Calculated properties

Formula, Symmetry, Functional, Result
MgGa2Te4, I-4, r2SCAN+rVV10, band-gap shift per unit pressure -89.3 meV/GPa; computed volumetric deformation potential of the energy gap 2.83 eV; bulk modulus 31.7 GPa
Ge₃(PO₄)F₃, "P1, no. 1", r2SCAN meta-GGA, band-gap shift per unit pressure -127 meV/GPa; computed volumetric deformation potential of the energy gap 1.40 eV; computed rate of change of the minimum vertical gap with the natural logarithm of volume 1.52 eV; bulk modulus 11.0 GPa
KVHSe₂O₇, "P2₁/m, no. 11", r2SCAN+U, band-gap shift per unit pressure -154 meV/GPa; computed volumetric deformation potential of the energy gap 4.32 eV; computed rate of change of the minimum vertical gap with the natural logarithm of volume 4.01 eV; logarithmic derivative of the magnetic moment with respect to volume 0.13; bulk modulus 28.0 GPa
C₁₀H₁₇Br₂N₃, "P2₁, no. 4", r2SCAN+rVV10, band-gap shift per unit pressure -49.3 meV/GPa; computed volumetric deformation potential of the energy gap 0.61 eV; computed rate of change of the minimum vertical gap with the natural logarithm of volume 0.39 eV; bulk modulus 12.3 GPa
WO2, Fm-3m, r2SCAN+U, band-gap shift per unit pressure -9.6 meV/GPa; computed volumetric deformation potential of the energy gap 2.93 eV; computed rate of change of the minimum vertical gap with the natural logarithm of volume -3.61 eV; logarithmic derivative of the magnetic moment with respect to volume 0.11; bulk modulus 306 GPa
AgAlGeTe₄, "I4̄, no. 82", r2SCAN+rVV10, band-gap shift per unit pressure -98.3 meV/GPa; computed volumetric deformation potential of the energy gap 3.33 eV; computed rate of change of the minimum vertical gap with the natural logarithm of volume -1.40 eV; bulk modulus 33.9 GPa
TaOF3, Cmcm, r2SCAN+rVV10, band-gap shift per unit pressure -4.7 meV/GPa; computed volumetric deformation potential of the energy gap 0.20 eV; computed rate of change of the minimum vertical gap with the natural logarithm of volume 0.20 eV; bulk modulus 43.2 GPa
C₂H₈Co₃O₁₀S₂, "P2₁/c, no. 14", r2SCAN+rVV10, band-gap shift per unit pressure -26.7 meV/GPa; computed volumetric deformation potential of the energy gap 1.12 eV; computed rate of change of the minimum vertical gap with the natural logarithm of volume 1.08 eV; logarithmic derivative of the magnetic moment with respect to volume 0.02; bulk modulus 41.9 GPa